First-principles data

Task: estimate the HSE06 result for Ag_Cu in Mg₃Y₂Cu in R3̄m (1 in 4) (remark: doubtful: it includes the strain energy of another functional's geometry).
Answer: substitutional energy -0.48 eV

Q: What does PBEsol give for In_Al (11-fold site) in Ba₇Al₁₃ in P3̄m1 (1 in 26)?
A: The substitutional energy is -0.23 eV.

Task: estimate the HSE06+D3(BJ) result for Sb_Se (site 3 of 4) in TaSe₂ in P6̄m2 (1 in 24) (remark: doubtful: it includes the strain energy of another functional's geometry).
Answer: substitutional energy 2.18 eV

Q: What does PBEsol give for Si_C in Hf₄ZrC₄ in I4/m (1 in 16)?
A: The substitutional energy is 2.71 eV.